phosphorus (P) [P-3m1]; TASK; electronic density of states near the Fermi level (within about 0.2 eV): 0.131 states/eV per atom
(100)-oriented Au2 Cu2 Sn1 surface [P4/mbm], 3.5 Å film; r²SCAN (remark: doubtful); electronic density of states near the Fermi level (within about 0.2 eV): 0.336 states/eV per atom